First-principles data

We ran hybrid DFT (HSE06) on Ga3 Si6 Tc5 Zn1 [No. 9] and found that its computed Eg is 1.4 eV.
When orthorhombic BeSiN2 [Pna21] is calculated with DD-r²SCANH, the computed Eg is 7.5 eV.
We ran hybrid DFT (HSE06) on Ba1 Na2 S4 Sn1 [No. 121] and found that its computed Eg is 3.6 eV. In the lab, Ba1 Na2 S4 Sn1 (tetragonal, I-42d) shows a band gap of 3.27 eV (single crystal).
We ran HSE06+D3 on Ag1 Ga1 Hg2 Te4 [No. 31] and found that its computed Eg is 0.8 eV.
We ran r²SCAN+rVV10 on F12 P2 Te3 Tl2 [No. 1] and found that its computed Eg is 1.8 eV.
We ran hybrid DFT (HSE06) on monoclinic dinitrogen tetroxide and found that its computed Eg is 4.3 eV.
When Na2 Pt1 Te2 [No. 36] is calculated with hybrid DFT (HSE06), the computed Eg is 1.4 eV.
We ran hybrid DFT (HSE06) on O4 Rb3 Ta1 [No. 36] and found that its computed Eg is 5.0 eV.
When ZnP2 [Pna21] is calculated with hybrid DFT (HSE06), the computed Eg is 2.2 eV. In the lab, ZnP2 (β, monoclinic) shows a band gap of 1.6 eV (single crystal, exciton series limit, exciton absorption series).
We ran DD-r²SCANH on scheelite-type lithium scandium tetrafluoride and found that its computed Eg is 12.2 eV.
When Cl4 O2 Rb1 Re1 [No. 1] is calculated with r²SCAN+rVV10, the computed Eg is 1.6 eV.
We ran DFT (r2SCAN) on Na3HoCl6 [R3] (remark: 4f levels left out) and found that its computed Eg is 6.1 eV.